Computed values

Task: estimate the DFT-r2SCAN result for Mo3Ni3Ge2P in No. 189.
Answer: magnetic moment per atom 0.0 μB per atom

Q: What does DFT-r2SCAN give for scheelite-type NaTcO4 in I41/a?
A: The magnetic moment per atom is 0.0 μB per atom.

Q: What does DFT-r2SCAN give for Ba2HfReO6 in No. 51?
A: The largest local moment is 1.28 μB, the net magnetization is 0.00 T and the energy by which FM order is favored over the best competing order is -274 meV per magnetic atom.

Task: estimate the r2SCAN+U result for HgVF6 in No. 2.
Answer: formation enthalpy -2.5 eV/atom

Q: What does r2SCAN+U give for NiFeVO4 in No. 91?
A: The largest local moment is 3.72 μB, the net magnetization is 0.16 T and the energy by which FM order is favored over the best competing order is -146 meV per magnetic atom.
In experiments on NiFeVO4 (spinel, Fd-3m), the saturation moment per atom is 0.1 μB.

Task: estimate the DFT-PBE result for Sm3Mg3Ag2In in P-62m (remark: 4f moments left out).
Answer: magnetic moment per atom 0.0 μB per atom

Q: What does DFT-r2SCAN give for GdHg2 in No. 191?
A: The shear modulus of elasticity is 30 GPa and the elastic modulus (E) is 77 GPa.

Task: estimate the r2SCAN+rVV10 result for HfZr2TaTe2 in No. 99 (remark: the magnetic order is undecided).
Answer: magnetic moment per atom 0.0 μB per atom